Computed values

Q: What does PET-OMAD-S (machine-learned potential) give for Cl replacing S (Cl_S) in PtY6Te3S2 in #12 (1 out of 8)?
A: The substitution energy is 1.2 eV.